Calculated properties

We ran r2SCAN+rVV10//rev-vdW-DF2 on HCN* ⟶ CH* + N* at the Al-terminated (110) facet of γ-phase TiAl (remark: not checked against measurements; the slab's lower magnetic state isn't used) and found that its reaction energy at infinite separation of the adsorbed species is -1.45 eV.
When the reaction GeH2(g) → GeH2* (addition to dangling bonds; the Ge atom bridges the two sites) at two neighbouring rebonded atoms at a step's foot (bare Si and bare Si) on Si(001)-(2×1):H surface with SB steps of the rebonded type, bare only at the reaction site (surface cell area 4.73 nm²) is calculated with rev-vdW-DF2//r2SCAN+rVV10 (remark: not checked against measurements), the reaction energy from separated reactants to product is -3.31 eV.
We ran HSE06-D3(BJ)//r2SCAN+rVV10 on the reaction C11H19O2* + H2 → Hthd + H* at a full inhibitor layer of 2,2,6,6-tetramethyl-3,5-heptanedione (enol) (bound by Hthd + NH2* → C11H19O2* + NH3; 1.7 per nm²) on amorphous Si3N4, surface groups: 4.3 NH2/nm² + 4.3 NH/nm² (1.16 nm² surface unit cell) (remark: r2SCAN+rVV10 missed its lab check on layers' densities and losses; its edge-sharing tetrahedra may be unusually reactive; one patch of a glass that a learned potential made; the slab has a lower form) and found that its reaction energy to the adsorbed products, relative to the separated reactants is 0.26 eV, its reaction energy including product desorption, relative to the separated reactants is 1.09 eV and its gaseous product desorption energy is 0.83 eV.
We ran RPBE//rev-vdW-DF2 on the reaction Si(CH3)2(N(C(CH3)(NCH3))(CH3))* → Si(CH3)(N(C(CH3)(NCH3))(CH3))* + CH3* on Ni(111) (remark: not checked against measurements) and found that its reaction energy at infinite separation of the adsorbed species is 0.11 eV.
When the reaction Si-O + NH3 → Si-NH2 + H-O of one molecule with one Si-O bond in carbon-doped oxide (SiCOH) with one CH3 per Si (amorphous Si22C22O33H66 model) (minimum from a search over such bonds) is calculated with rev-vdW-DF2 on r2SCAN+rVV10 geometries (remark: the same calculation in r2SCAN+rVV10 missed its lab check on reaction energies; the glass is a bond-switching model), the net reaction energy E_rxn (reference: molecule in vacuum and empty glass matrix, negative values favorable) is -0.13 eV.
When the reaction H2 → H* + H* on amorphous WO3 with an OH density of 4.1 nm⁻², as a model of native W oxide (1.46 nm² surface unit cell) is calculated with optB88-vdW//r2SCAN+rVV10 (remark: not checked against measurements; one patch of a glass that a learned potential made), the reaction energy to the adsorbed products, relative to the separated reactants is 0.99 eV.
We ran rev-vdW-DF2//r2SCAN+rVV10 on the etch step *TiCl + *Cl → TiCl2(g) (the Ti is an adatom, and takes Cl from the terrace) on Ti(0001) whose terrace holds 0.8 Cl atoms per nm² (surface unit cell of 1.19 nm²) (remark: not checked against measurements; its electronic state is in doubt; r2SCAN+rVV10's magnetism here may be an artefact; the open-shell product is less sure) and found that its reaction energy including product desorption is 4.91 eV, its energy change on desorption of the gaseous product is 4.76 eV and its desorption energy of the gaseous product from its lowest adsorbed form found is 4.95 eV.
When the reaction WH2(cyclo[CCHCHCHCH])(Cp)* → WH2(Cp)* + cyclo[CCHCHCHCH]* on W(110) is calculated with r2SCAN+rVV10//rev-vdW-DF2 (remark: this method puts whole depositions too far uphill), the reaction energy at infinite separation of the adsorbed species is -0.03 eV.
When the reaction NiF2* → NiF* + F* on Ni/Si-terminated NiSi(111) is calculated with rev-vdW-DF2 (remark: this method puts whole depositions too far uphill; a bond is so stretched that an adsorbate may be little more than its pieces), the reaction energy at infinite separation of the adsorbed species is -1.18 eV.
We ran rev-vdW-DF2 on loss of one Cl atom from adsorbed MoCl3 to the surface, forming MoCl2* and Cl*, on Si-terminated Mo3Si(110) (remark: this method puts whole depositions too far uphill) and found that its reaction energy at infinite separation of the adsorbed species is 0.00 eV.
When the reaction [C4H9S]* + MoCl5 → Cl* + [C4H9S]MoCl4 at a full inhibitor layer of butanethiol (bound by BuSH → C4H9S* + ½ H2; 5.6 per nm²), less one molecule per cell, on bare TiN(100) (1.78 nm² cell) is calculated with optB88-vdW//r2SCAN+rVV10 (remark: not checked against measurements; other bonds change too; the reference layer relaxed to a lower form), the reaction energy including product desorption, relative to the separated reactants is -0.33 eV.
We ran optB88-vdW//rev-vdW-DF2 on the reaction Ta(NH)I* → Ta(NH)* + I* on N-terminated ε-TaN(10-11) (remark: this method puts whole depositions too far uphill) and found that its reaction energy at infinite separation of the adsorbed species is 0.04 eV.
When CHNH2(ads) → NH2(ads) + CH(ads) on Ir(111) is calculated with optB88-vdW//rev-vdW-DF2 (remark: not checked against measurements), the reaction energy at infinite separation of the adsorbed species is -0.27 eV.
When the conversion of adsorbed NH3 and adsorbed iodine into adsorbed NH2 and adsorbed HI on Mo(321) is calculated with rev-vdW-DF2 (remark: not checked against measurements), the reaction energy at infinite separation of the adsorbed species is 1.17 eV.
We ran r2SCAN+rVV10 on the reaction SnH3* → SnH* + H2(g) (elimination from an adsorbed fragment; the group's H leaves with one of its own H atoms) at two bonded surface atoms (Ge-SnH3 and Ge-H) on Si(110) with H termination away from the reaction site (surface cell area 1.25 nm²) (remark: not checked against measurements; the surface rearranged as it relaxed) and found that its ΔE_rxn (separated products) is 0.56 eV, its reaction energy, final state = products on the surface before desorption is 0.51 eV and its ΔE_des of the gaseous product is 0.05 eV.
When Ru(C2H5)(ads) → Ru(CH3CH)(ads) + H(ads) on the Ru(10-15) surface is calculated with RPBE//rev-vdW-DF2 (remark: this method puts whole depositions too far uphill), the reaction energy at infinite separation of the adsorbed species is -0.33 eV.